Simulation summary

HSE06 run on substitutional In on an Hf site near the amorphous HfO₂/amorphous In₂O₃ interface, z = 2.2 Å into a-HfO₂ (z = 0 at interface 1), bonding neighbors: 6 O (remark: one site in one model; a metastable level; involves a charge at which the stack's own anions bond to each other; this method missed its lab check) finished: transition level above valence band of amorphous In2O3 (+1/0) = 1.90 eV, transition level below conduction band of amorphous In2O3 (+1/0) = 0.14 eV, transition level above valence band of amorphous HfO2 (+1/0) = 2.18 eV, transition level below conduction band of amorphous HfO2 (+1/0) = 3.37 eV